compound & symmetry & system & theory & mean separation of the defect's phosphorus atom from 4 neighbouring aluminum atoms [Å] & net spin magnetic moment [μB] \\
\hline
alpha-aluminium oxide & R$\bar{3}$c & P-on-O substitution (P$_\text{O}$), charge -1, C2 symmetry & r²SCAN & 2.120 & 0 \\